DFT results

## Na₂B₂ZrO₆ (R-3m, no. 166)
r2SCAN results
energy of formation: -2.82 eV per atom

## Au₂Al₂SSe₃ (C2, no. 5)
SOGGA11 results
remark: doubtful: it relaxed to a cell whose proportions differ from the given one's by over 8%
energy of formation: -0.54 eV per atom

## LaTi₂GaC (P4/mmm, no. 123)
SCAN+rVV10 results
energy of formation: -0.29 eV per atom

## IrPtSi₂ (Pmc2₁, no. 26)
vdW-DF-cx results
energy of formation: -0.70 eV per atom

## Ru₂Co₃Ag (P4/mmm, no. 123)
vdW-DF2 results
remark: doubtful: it includes the strain energy of another functional's geometry
energy of formation: 0.35 eV per atom

## RbAgC₂ (P4/mmm, no. 123)
optB86b-vdW results
energy of formation: 0.35 eV per atom

## LiZn₂GaSe₄ (I-42m, no. 121)
SCAN results
remark: doubtful: it includes the strain energy of another functional's geometry
energy of formation: -0.89 eV per atom

## In2Al2GaP4As (Imm2)
LDA results
remark: doubtful: it includes the strain energy of another functional's geometry
energy of formation: -0.39 eV per atom